Calculated properties

Ba2ErRuO6 (space group Fm-3m), at 300 K by r2SCAN meta-GGA -> cubic forces at classical thermal displacements percent of harmonic 16, four phonon percent of heat carrying phonons scattering 14, tunnelling percent of conductivity 4
ZnNd2BaS5 (space group I4/mcm), at T = 300 K by r2SCAN meta-GGA -> median free path (heat carriers) 20 nm, median speed (heat carriers) 2.4 km/s, median lifetime (heat carriers) 6.7 ps